Simulation summary

Calculations on TaNbVC2N (Pm) with PBE (remark: doubtful: it includes the strain energy of another functional's geometry) yield an enthalpy of mixing ΔH$_{mix}$ from the P-6 end members TaNbVN$_{3}$ and TaNbVC$_{3}$ of -4.210 meV atom⁻¹.